First-principles data

Task: estimate the LAK on r2SCAN geometries result for a Ga atom (neighbours O at 1.80, 1.86 and 1.88 Å; nearest metal Zn at 2.79 Å; 1.78 Å from the defect) with the most spin in its sphere at an O vacancy (charge +1; the missing O was bonded to 2 In and 1 Ga; nearest metals Ga at 1.8 Å, In at 2.3 Å, In at 2.6 Å, Zn at 2.7 Å and Ga at 3.1 Å) in amorphous InGaZnO4 of low density (4.75 g/cm³) (remark: a learned potential made the glass; this form is never the stable one in HSE06).
Answer: net s spin on the atom (in its PAW sphere) 0.093 electrons, net p spin on the atom (in its PAW sphere) 0.095 electrons and net d spin on the atom (in its PAW sphere) 0.005 electrons